First-principles data

Al-for-Ga substitution with extra H near the interface of a-SiO₂ capping a-InGaZnO₄ (model 2), 4.1 Å deep in a-InGaZnO₄, measured from interface 1
functional: HISS
remark: one site in one model; shallow levels aren't counted
stable charge across the gap of amorphous InGaZnO4: 1 e